Computed values

| crystal | space group | system | theory | remark | result |
|---|---|---|---|---|---|
| bare Ru(0001) | - | C atom (bonded to 2 N, and to 3 Ru of the surface) of intact adsorbed 1,3-dimethylimidazol-2-ylidene, coverage 0.99 per nm² | RPBE ΔSCF on r2SCAN+rVV10 geometries | its lab check passed, but had no case like this | C 1s core-electron binding energy (CEBE) from EF on a scale anchored to one measured line 285.25 eV |
| Br atom transfer from adsorbed SiBr2CH3 to the Si-terminated C54-TiSi2(111) surface, leaving SiBrCH3* | - | - | harmonic transition-state theory on RPBE//rev-vdW-DF2 | - | log10 of the forward rate coefficient in s⁻¹ at 200 °C 12.4; log10 of the forward rate coefficient in s⁻¹ at 300 °C 12.4; log10 of the forward rate coefficient in s⁻¹ at 400 °C 12.5; log10 of the backward rate constant in site⁻¹ s⁻¹ at 300 °C and unit coverages 11.2 |
| acid dissociation equilibrium [Ga(C3H4N2)(H2O)5]³⁺ ⇌ [Ga(C3H4N2)(OH)(H2O)4]²⁺ + H⁺ in water | - | ligand, in any protonation state: pyrazole | ωB97M-V/C-PCM//B3LYP-D4 with no outer waters and a literature proton hydration energy | the same calculation in ωB97M-V/SMD missed its lab check | pKa (25 °C) -10.6 |
| near-surface outward diffusion of atomic C in the Si-terminated TaSi2(10-12) slab | - | C_sub → C_ads at 1.0 atoms nm⁻², minimum-energy sites, subsurface site taken within the first 2.15 Å | r2SCAN+rVV10 on rescaled rev-vdW-DF2 geometries | not checked against measurements | overall activation barrier Ea (not ZPE-corrected) 0.60 eV |
| reaction Ti(CH3CH(CH2)CH3)F3* + H* → TiF3* + CH3CH(CH3)CH3* on Al-terminated γ-TiAl(110) | - | - | optB88-vdW//rev-vdW-DF2 | this method puts whole depositions too far uphill | reaction energy relative to isolated adsorbed species, without coadsorbate interactions 0.40 eV |
| W(110) (clean surface) | - | reaction Hf(MeCp)2Me(OMe) → C14H19HfO* + H* (by C-H scission; Hf(MeCp)2Me(OMe) = methoxo(methyl)bis(methylcyclopentadienyl)hafnium) at a full inhibitor layer of 3-hexyne (bound by hexyne → C6H9* + ½ H2; 3.4 per nm²), lateral cell area 1.48 nm², under 10 Pa of gas | transition-state theory on optB88-vdW//r2SCAN+rVV10 | not checked against measurements; with estimated vibrations | Arrhenius activation energy referenced to the adsorbed state at 250 °C 1.79 eV; log10 of the rate constant from the adsorbed state in s⁻¹ at 250 °C -6.5; log10 of the reaction probability per surface collision at 250 °C -17.5 |
| gas-phase dissociative electron attachment e⁻ + SnH2Ph → SnH2⁻ + Ph | - | - | PBE0-D3(BJ)//ωB97X-D3(BJ) | not checked against measurements | 0 K thermochemical threshold energy 0.94 eV |
| bare Cu(111) slab | - | N atom (bonded to 2 H and N, and to Cu of the surface) of intact adsorbed Me2NNH2, surface concentration Γ = 1.14 nm⁻² | RPBE ΔSCF on r2SCAN+rVV10 geometries | not checked against measurements | core-level N 1s binding-energy shift (relative to N bonded to 2 H and N in gaseous Me2NNH2, after adding the adsorbate-free surface's work function) -0.10 eV |
| bare Mo(110) slab | - | Si atom (bonded to N and 3 C) of intact adsorbed SiMe3(NMe2), surface concentration Γ = 0.89 nm⁻² | r2SCAN on r2SCAN+rVV10 geometries | at best metastable, as a reacted form is lower | atoms-in-molecules (AIM) charge on Si in the ground state 2.84 e |
| interstitial H near the interface of SiO2 on Si(111) | - | 2.5 Å into the Si from interface 2, bonded to 2 Si at charge +1, bonded to 1 Si at charge -1 | HISS | one site in one model; the same calculation in HSE06 missed its lab check | (+1/-1) charge transition level above the Si VBM 1.05 eV |
| diamond-cubic Ge | Fd-3m | N on Ge's site next to interstitial O, at the measured lattice, charge -1 | r2SCAN | - | atoms-in-molecules (AIM) charge of one germanium atom 4.6 Å from the defect's center -0.02 e; Ge Bader charge averaged over 2 atoms located 5.0 Å from the center of the defect -0.03 e |
| w-aluminum nitride | - | iron substitutional on aluminum, q = -1, 4 unpaired spins | HSE06 (partly with r2SCAN force constants) + T-matrix | not checked against measurements; the defect's scattering is probably a little low; a weak resonance can come from the cell's size; leaves out scattering by the defect's spin or reorientation | phonon frequency at the scattering resonance 2.6 THz |
| single water molecule incorporated molecularly or as two hydroxyl groups in amorphous InGaZnO4 with a low density of 5.24 g cm⁻³ | - | at a site beside a void where it rests at charge 0 as two hydroxyls, with O bonded to Ga at 1.89 Å, In at 2.20 Å, and O bonded to Zn at 2.11 Å, Zn at 2.12 Å, In at 2.28 Å | HISS | a learned potential made the glass; not checked against measurements, and a related check on crystals missed; one site in one model; includes a lasting rearrangement of the glass | energy of two hydroxyls relative to the intact molecule -0.23 eV |
| an isolated pair of neutral Al and Ta atoms | - | lowest electronic state found, spin-unrestricted | scalar-relativistic MP2 | less sure, as one determinant describes the pair poorly; unlike r2SCAN's | number of spin-up minus spin-down electrons with the atoms 2 Å apart 6 |
| gas-phase ion-pair formation e⁻ + Ni(C2Me2)(CO)2 → Ni(C2Me2)(CO)⁻ + CO⁺ + e⁻ | - | C2Me2: 2-butyne | ωB97M-V//ωB97X-D3(BJ) | not checked against measurements; the double hybrid and the other functionals disagree | 0 K thermochemical threshold energy 15.31 eV |
| oxygen vacancy after N addition in the near-interface region of Al2O3 (amorphous) on In2O3(001) (bixbyite) | - | in bixbyite In2O3, 7.3 Å from interface 1 | HSE06 | one site in one model; this method missed its lab check | 14N isotropic hyperfine interaction at the main spin-bearing atom, charge state +3 22.9 MHz |
| NiSi(111) surface reaction SiCl3N(C(CH3)(NCH(CH3)2))(CH(CH3)2) → iPr-amd + SiCl3 (Ni/Si termination, all species adsorbed) | - | iPr-amd: N,N'-diisopropylacetamidinate | harmonic transition-state theory on RPBE//rev-vdW-DF2 | only an estimate, as no saddle converged | log10 of the backward rate constant in site⁻¹ s⁻¹ at 300 °C and unit coverages -15.5; reactive sticking coefficient at 300 °C (log10) -30.1 |
| Al-doped m-Hf0.5Zr0.5O2 (P21/c), 18.8 cat% Al, with 4.69% compensating O vacancies | - | no applied stress, one SQS realization with cell contents Hf13Zr13Al6O61 | r2SCAN+rVV10 | - | effective CN of Al 4.7; mean bond distance of Al to its bonded neighbours 1.855 Å; effective CN of Hf 6.5; mean bond distance of Hf to its bonded neighbours 2.114 Å; effective CN of Zr 6.6; mean bond distance of Zr to its bonded neighbours 2.137 Å |
| amorphous In-Ga-Zn oxide (In:Ga:Zn = 3:1:2) | - | O atom (bonded to 3 In and 1 Zn; 3.23 Å from the defect) at interstitial H (charge -1; as a hydroxyl; nearest metals In at 2.6 Å, In at 2.7 Å, In at 3.0 Å, In at 3.0 Å and In at 3.1 Å) | r2SCAN | such values missed their lab check; a learned potential made the glass; the structure isn't a minimum in HSE06; it may ionize in a larger cell; metals trap two of the electrons, and in HSE06 such forms are almost never as stable as charge +1; includes a lasting rearrangement of the glass | ¹⁷O NMR quadrupolar coupling parameter C_Q 3.21 MHz; EFG asymmetry parameter η 0.78 |
| tetragonal (P42/nmc) Hf0.5Zr0.5O2 | - | clamped to the polar phase's (001) plane at -1% biaxial strain, in its own lowest orientation, one quasi-random Hf16Zr16O64 cell | LDA | the same calculation in r2SCAN+rVV10 missed its lab check | energy relative to the polar orthorhombic Pca2_1 film 39.3 meV per formula unit |
| gas-phase dissociation SiH3(vinyl)⁺ → SiH3⁺ + C2H3 | - | - | ωB97M-V//ωB97X-D3(BJ) | not checked against measurements | fragmentation energy at 0 K 2.39 eV |
| rutile TiO2 with 1 Ca for Ti and 1 O vacancy in 16 formula units | - | lowest arrangement found, stress-free, space group Fmm2 | r2SCAN+rVV10 | not checked against measurements; the rutile cell can't hold a distortion that may lower it | average Ti–ligand bond length 1.935 Å; minimum first-shell bond length R_min of Ti 1.785 Å; effective coordination number (ECN) of titanium 5.5; greatest distance of any Ti atom from its ideal site 0.31 Å; average Ca–ligand bond length 2.231 Å; minimum first-shell bond length R_min of Ca 2.221 Å |
| LaAlO3 (amorphous) | - | reaction La-O + H2O → La-OH + H-O of one molecule with one La-O bond, attack at La in 8-fold O coordination, breaking a typical 2.5 Å bond to O, which has 1 Al and 3 La nearest neighbors and bond angles of 92°, 98° and 104° with that bond | r2SCAN+rVV10 | a learned potential made the glass; the attacked bond doesn't fully break; a higher saddle may lie on the way | calculated Γ-point band gap of the cell at the transition state 4.00 eV |
| H at an interstitial site in amorphous In-Ga-Zn oxide (In:Ga:Zn = 10:1:1 at. ratio) | - | -1 charge state, OH with O bonded to In×2 (2.12/2.12 Å), d(H···O) = 1.69 Å to the next O | r2SCAN | a learned potential made the glass; this method's wavenumbers just missed their lab check | ω(O-H), harmonic stretch 3142 1/cm; O-H bond length 0.992 Å; Bader charge of H 0.61 e |